{"compound": "Hf2MoC2N", "space_group": "Imm2, no. 44", "method": "r2SCAN", "density [g/cm³]": 11.76, "mean distance to the nearest neighbour [Å]": 2.214, "lattice constant a [Å]": 3.207, "lattice constant b [Å]": 4.464, "lattice constant c [Å]": 9.687, "mean distance from the Mo site to its 6 nearest neighbours [Å]": 2.273}
{"compound": "K2Cu2CrTe4", "space_group": "C2/m, no. 12", "method": "r2SCAN", "density [g/cm³]": 5.181, "mean distance to the nearest neighbour [Å]": 2.837, "lattice constant a [Å]": 15.55, "lattice constant b [Å]": 4.082, "lattice constant c [Å]": 8.250, "β of the conventional cell [°]": 110.1}
{"compound": "TiNi2Zn3", "space_group": "P4/mmm, no. 123", "method": "r2SCAN", "density [g/cm³]": 7.838, "mean distance to the nearest neighbour [Å]": 2.525, "lattice constant a [Å]": 2.765, "lattice constant c [Å]": 10.01, "mean distance from the Ti site to its 12 nearest neighbours [Å]": 2.768}
{"compound": "MoCu3", "space_group": "Pmmn, no. 59", "method": "PBEsol", "density [g/cm³]": 9.567, "mean distance to the nearest neighbour [Å]": 2.518, "lattice constant a [Å]": 4.185, "lattice constant b [Å]": 5.402, "lattice constant c [Å]": 4.401, "mean distance from the Cu site to its 12 nearest neighbours [Å]": 2.600}
{"compound": "TiPdGeSi", "space_group": "Pmn21, no. 31", "method": "r2SCAN", "density [g/cm³]": 6.985, "mean distance to the nearest neighbour [Å]": 2.545, "lattice constant a [Å]": 3.949, "lattice constant b [Å]": 5.974, "lattice constant c [Å]": 5.140, "mean distance from the Pd site to its 11 nearest neighbours [Å]": 2.799}
{"compound": "Cu5Co7", "space_group": "P3m1, no. 156", "method": "PBEsol", "density [g/cm³]": 9.366, "mean distance to the nearest neighbour [Å]": 2.441, "lattice constant a [Å]": 2.466, "mean distance from the Cu site to its 12 nearest neighbours [Å]": 2.496}
{"compound": "Ag2InAsS4", "space_group": "Aem2, no. 39", "method": "r2SCAN", "density [g/cm³]": 4.631, "mean distance to the nearest neighbour [Å]": 2.401, "lattice constant a [Å]": 7.915, "lattice constant b [Å]": 7.777, "lattice constant c [Å]": 12.44}
{"compound": "FeNi4PdSb", "space_group": "P4/mmm", "method": "r2SCAN", "density [g/cm³]": 9.023, "mean distance to the nearest neighbour [Å]": 2.551, "lattice constant a [Å]": 3.664, "lattice constant c [Å]": 7.114, "mean distance from the Ni site to its 10 nearest neighbours [Å]": 2.569}
{"compound": "Hf2IrGe2", "space_group": "P4/mbm, no. 127", "method": "r2SCAN", "density [g/cm³]": 13.56, "mean distance to the nearest neighbour [Å]": 2.575, "lattice constant a [Å]": 6.376, "lattice constant c [Å]": 4.186, "mean distance from the Hf site to its 15 nearest neighbours [Å]": 3.068}
{"compound": "L21 Ni2MnSb", "method": "PBEsol", "density [g/cm³]": 9.164, "mean distance to the nearest neighbour [Å]": 2.587, "lattice constant a [Å]": 5.973, "mean distance from the Sb site to its 8 nearest neighbours [Å]": 2.587, "measured": "a = 6.004 Å (L21, 298 K)"}
{"compound": "KTiSe2", "space_group": "C2/c", "method": "r2SCAN", "density [g/cm³]": 3.287, "mean distance to the nearest neighbour [Å]": 2.694, "lattice constant a [Å]": 7.864, "lattice constant b [Å]": 11.61, "lattice constant c [Å]": 6.125, "β of the conventional cell [°]": 117.7}
{"compound": "In2PbMgCl6", "space_group": "R-3", "method": "r2SCAN", "density [g/cm³]": 3.889, "mean distance to the nearest neighbour [Å]": 2.674, "lattice constant a [Å]": 7.612, "lattice constant c [Å]": 17.20, "mean distance from the Mg site to its 6 nearest neighbours [Å]": 2.501}
{"compound": "CaCu2Al", "space_group": "R-3m, no. 166", "method": "PBEsol", "density [g/cm³]": 4.281, "mean distance to the nearest neighbour [Å]": 2.551, "lattice constant a [Å]": 4.206, "lattice constant c [Å]": 14.75, "mean distance from the Ca site to its 14 nearest neighbours [Å]": 3.256}
{"compound": "Re3S5Se", "space_group": "P3m1, no. 156", "method": "r²SCAN+D3(BJ)", "density [g/cm³]": 7.925, "mean distance to the nearest neighbour [Å]": 2.398, "lattice constant a [Å]": 3.299, "lattice constant c [Å]": 17.74, "mean distance from the Re site to its 6 nearest neighbours [Å]": 2.406}
{"compound": "Mg3CuO4", "space_group": "R-3m, no. 166", "method": "r2SCAN", "density [g/cm³]": 4.482, "mean distance to the nearest neighbour [Å]": 2.092, "lattice constant a [Å]": 2.975, "lattice constant c [Å]": 58.15, "mean distance from the Cu site to its 6 nearest neighbours [Å]": 2.126}
{"compound": "Pt2Cu2Mn", "space_group": "R-3m", "method": "r2SCAN", "remark": "not the ground state", "density [g/cm³]": 13.72, "mean distance to the nearest neighbour [Å]": 2.604, "lattice constant a [Å]": 2.726, "lattice constant c [Å]": 32.27, "mean distance from the Mn site to its 12 nearest neighbours [Å]": 2.652}